{"compound": "AlAu₃Pd", "space_group": "C2/m", "system": "neutral Pd on the Au site (next to 4 Al, 8 Au and 1 Pd), 30-atom cell, from the pure elements", "method": "DFT-HSE06", "remark": "doubtful: it includes the strain energy of another functional's geometry", "defect formation enthalpy ΔH_f [eV]": -0.96}
{"compound": "P₆Sc₅Zr", "space_group": "C2/m", "system": "neutral Sc on the P site (site 2 of 2), 36-atom cell, from the pure elements", "method": "DFT-PBEsol", "defect formation enthalpy ΔH_f [eV]": 5.04}